Calculated properties

crystal  case  method  remark  result
amorphous InZnO_x (In/Zn = 2/1)  In atom (bonded to 6 O at 2.13 to 2.35 Å) (the lower in coupling of 2 such), pristine, quenched model 3  LAK on r2SCAN geometries  such values missed their lab check, which had only other elements; a learned potential made the glass  quadrupole coupling C_Q of ¹¹⁵In -177 MHz
interstitial H in amorphous In-Sn-Zn oxide (In:Sn:Zn = 3:1:2)  145-atom sample no. 5  HISS  a learned potential made the glass; the activation energy is too high, to judge by measurements on In-Ga-Zn oxides  long-range migration barrier from the deepest site (charge +1) 1.42 eV